crystal  symmetry  theory  mean plasma energy ħω_p [eV]
Mg2Ni2Sn  P-3m1  r2SCAN+rVV10, from the Fermi surface  5.81
S4SiTh5  Immm  r2SCAN, from the Fermi surface  4.47
AgGeSr  P-6m2  r2SCAN, from the Fermi surface  4.41
Bi2Ge3Te6  R3m  r2SCAN+rVV10, from the Fermi surface  0.82
AsPd2Se  P21/c  r2SCAN+rVV10, from the Fermi surface  2.94
Bi2Te3-type indium(III) telluride  -  r2SCAN, from the Fermi surface  2.81
Si2Zr3  P4/mbm  r2SCAN, from the Fermi surface  3.54
AcPd2Si2  C2/c  r2SCAN, from the Fermi surface  3.68
Ag6In2Mg  P42/mnm  r2SCAN, from the Fermi surface  7.05
Ni2Sc2Sn  P4/mbm  PBEsol, from the Fermi surface  4.12
InRh3Y2  R-3m  r2SCAN, from the Fermi surface  3.78
Ti2GeN  P63/mmc  r2SCAN, from the Fermi surface  5.18
Cu2PSe4  I-42m  r2SCAN, from the Fermi surface  2.32
SeY2  R-3m  r2SCAN, from the Fermi surface  2.16
P4Ru6Sc  P-6m2  r2SCAN, from the Fermi surface  3.06
CHf2P  P63/mmc  r2SCAN, from the Fermi surface  4.57